Computed values

SnGeTe3 [P-31m] | r2SCAN+rVV10 | resistivity–mean free path product along the worst axis: 39.8 ×10⁻¹⁶ Ω m²
V6MoAl [Amm2] | r²SCAN | resistivity–mean free path product along the worst axis: 17.9 ×10⁻¹⁶ Ω m²
BaSr3In3 [R-3m] | r²SCAN | resistivity–mean free path product along the worst axis: 26.7 ×10⁻¹⁶ Ω m²
tetragonal Fe2Rh5Zn [I4/mmm, No. 139] | r²SCAN | resistivity–mean free path product along the worst axis: 22.8 ×10⁻¹⁶ Ω m²
triclinic Ag2In8Sn [P-1, No. 2] | r²SCAN | resistivity–mean free path product along the worst axis: 16.8 ×10⁻¹⁶ Ω m²
orthorhombic Mg4Pt [Pbam, No. 55] | r²SCAN | resistivity–mean free path product along the worst axis: 14.1 ×10⁻¹⁶ Ω m²
Zr4Ir [I4/m] | r²SCAN | resistivity–mean free path product along the worst axis: 15.4 ×10⁻¹⁶ Ω m²
ZrCoZn11 [C2/m] | r²SCAN | resistivity–mean free path product along the worst axis: 22.4 ×10⁻¹⁶ Ω m² | transport spin polarization P_t: 42 %
tetragonal Ir2PdZn4 [I4/mmm, No. 139] | r²SCAN | resistivity–mean free path product along the worst axis: 31.2 ×10⁻¹⁶ Ω m²
monoclinic Nb2PdSe4S2 [C2/m, No. 12] | r2SCAN+rVV10 | resistivity–mean free path product along the worst axis: 741 ×10⁻¹⁶ Ω m²
orthorhombic WMoBeB [Amm2, No. 38] | r²SCAN | resistivity–mean free path product along the worst axis: 12.5 ×10⁻¹⁶ Ω m²
tetragonal Ca2PdPt3Al4 [P-4m2, No. 115] | r²SCAN | resistivity–mean free path product along the worst axis: 25.2 ×10⁻¹⁶ Ω m²